Formula & Symmetry & Functional & Result \\
\hline
Rb2InMoF6 & Fm-3m, No. 225 & r²SCAN+U & average volume of rubidium atoms by Bader partitioning 28.7 Å3; average volume of indium atoms by Bader partitioning 24.3 Å3; average volume of molybdenum atoms by Bader partitioning 12.6 Å3; average volume of fluorine atoms by Bader partitioning 17.0 Å3 \\
VNiRuPt & Pmmm & r2SCAN & average volume of vanadium atoms by Bader partitioning 9.0 Å3; average volume of nickel atoms by Bader partitioning 10.8 Å3; average volume of ruthenium atoms by Bader partitioning 15.1 Å3; average volume of platinum atoms by Bader partitioning 17.6 Å3 \\
Ta6Mo & C2/m & r2SCAN & average volume of tantalum atoms by Bader partitioning 17.6 Å3; average volume of molybdenum atoms by Bader partitioning 18.2 Å3 \\
Cs2PdWSe4 & Fddd, No. 70 & r²SCAN+rVV10 & average volume of cesium atoms by Bader partitioning 38.5 Å3; average volume of palladium atoms by Bader partitioning 22.0 Å3; average volume of tungsten atoms by Bader partitioning 16.8 Å3; average volume of selenium atoms by Bader partitioning 35.6 Å3 \\
Sc4AuGeC2 & P-6m2, No. 187 & r2SCAN & average volume of scandium atoms by Bader partitioning 10.4 Å3; average volume of gold atoms by Bader partitioning 27.9 Å3; average volume of germanium atoms by Bader partitioning 28.6 Å3; average volume of carbon atoms by Bader partitioning 17.7 Å3 \\
Ba2AuZrS5 & Cmc21, No. 36 & r²SCAN+rVV10 & average volume of barium atoms by Bader partitioning 25.3 Å3; average volume of gold atoms by Bader partitioning 24.5 Å3; average volume of zirconium atoms by Bader partitioning 12.8 Å3; average volume of sulfur atoms by Bader partitioning 27.5 Å3 \\
Ba6Ag2AuI3 & C2/m, No. 12 & r²SCAN+rVV10 & average volume of barium atoms by Bader partitioning 32.4 Å3; average volume of silver atoms by Bader partitioning 47.0 Å3; average volume of gold atoms by Bader partitioning 47.4 Å3; average volume of iodine atoms by Bader partitioning 54.6 Å3 \\
Hf2Fe3Ge & P63/mmc, No. 194 & r2SCAN & average volume of hafnium atoms by Bader partitioning 14.2 Å3; average volume of iron atoms by Bader partitioning 14.0 Å3; average volume of germanium atoms by Bader partitioning 17.2 Å3 \\
ScCoP & P21/m & r2SCAN & average volume of scandium atoms by Bader partitioning 10.0 Å3; average volume of cobalt atoms by Bader partitioning 12.6 Å3; average volume of phosphorus atoms by Bader partitioning 18.4 Å3 \\
Hf4CoNi3 & Pmm2, No. 25 & r2SCAN & average volume of hafnium atoms by Bader partitioning 14.3 Å3; average volume of cobalt atoms by Bader partitioning 17.7 Å3; average volume of nickel atoms by Bader partitioning 17.5 Å3 \\
AuHf4S8 & F-43m, No. 216 & r2SCAN & average volume of gold atoms by Bader partitioning 24.6 Å3; average volume of hafnium atoms by Bader partitioning 12.5 Å3; average volume of sulfur atoms by Bader partitioning 26.9 Å3 \\
V2CoRh5 & Pbam, No. 55 & r2SCAN & average volume of vanadium atoms by Bader partitioning 9.1 Å3; average volume of cobalt atoms by Bader partitioning 10.9 Å3; average volume of rhodium atoms by Bader partitioning 15.1 Å3 \\
ScCo4P2 & P42/mnm, No. 136 & r2SCAN & average volume of scandium atoms by Bader partitioning 10.0 Å3; average volume of cobalt atoms by Bader partitioning 10.8 Å3; average volume of phosphorus atoms by Bader partitioning 15.0 Å3 \\
Ca2ScRhO6 & P21/c, No. 14 & r2SCAN & average volume of calcium atoms by Bader partitioning 11.5 Å3; average volume of scandium atoms by Bader partitioning 8.1 Å3; average volume of rhodium atoms by Bader partitioning 10.0 Å3; average volume of oxygen atoms by Bader partitioning 12.8 Å3 \\
La5Ir3 & P4/ncc & r2SCAN & average volume of lanthanum atoms by Bader partitioning 24.0 Å3; average volume of iridium atoms by Bader partitioning 32.4 Å3 \\
K2RhNp3O12 & P1, No. 1 & r²SCAN+U & average volume of potassium atoms by Bader partitioning 22.2 Å3; average volume of rhodium atoms by Bader partitioning 10.8 Å3; average volume of neptunium atoms by Bader partitioning 14.4 Å3; average volume of oxygen atoms by Bader partitioning 15.9 Å3 \\
Nb4NiC2 & Cmcm & r2SCAN & average volume of niobium atoms by Bader partitioning 13.5 Å3; average volume of nickel atoms by Bader partitioning 16.9 Å3; average volume of carbon atoms by Bader partitioning 11.6 Å3 \\
InHf2(PO4)3 & R-3c & r2SCAN & average volume of indium atoms by Bader partitioning 30.1 Å3; average volume of hafnium atoms by Bader partitioning 9.9 Å3; average volume of phosphorus atoms by Bader partitioning 2.7 Å3; average volume of oxygen atoms by Bader partitioning 16.7 Å3 \\
C12H8Br2S & Pc, No. 7 & r²SCAN+rVV10 & average volume of carbon atoms by Bader partitioning 10.9 Å3; average volume of hydrogen atoms by Bader partitioning 6.5 Å3; average volume of sulfur atoms by Bader partitioning 23.9 Å3; average volume of bromine atoms by Bader partitioning 34.8 Å3 \\
CaAgCuF6 & P-1, No. 2 & r²SCAN+U & average volume of silver atoms by Bader partitioning 16.0 Å3; average volume of calcium atoms by Bader partitioning 12.0 Å3; average volume of copper atoms by Bader partitioning 9.1 Å3; average volume of fluorine atoms by Bader partitioning 14.5 Å3 \\
Ca3CdBr8 & R-3m, No. 166 & r²SCAN+rVV10 & average volume of calcium atoms by Bader partitioning 13.5 Å3; average volume of cadmium atoms by Bader partitioning 17.8 Å3; average volume of bromine atoms by Bader partitioning 39.2 Å3 \\
LuBr3 & C2/m & r²SCAN+rVV10 & average volume of lutetium atoms by Bader partitioning 13.9 Å3; average volume of bromine atoms by Bader partitioning 38.5 Å3 \\
TiPd5In4 & P4/mmm, No. 123 & r2SCAN & average volume of titanium atoms by Bader partitioning 9.8 Å3; average volume of palladium atoms by Bader partitioning 18.9 Å3; average volume of indium atoms by Bader partitioning 16.7 Å3 \\
La4RhTe2Se & P2/m, No. 10 & r²SCAN+rVV10 & average volume of lanthanum atoms by Bader partitioning 23.8 Å3; average volume of rhodium atoms by Bader partitioning 34.1 Å3; average volume of tellurium atoms by Bader partitioning 42.0 Å3; average volume of selenium atoms by Bader partitioning 33.1 Å3 \\